## ScYSrTe4 [P2/m, #10]
r2SCAN meta-GGA results
shear modulus: 22 GPa
Young's modulus: 55 GPa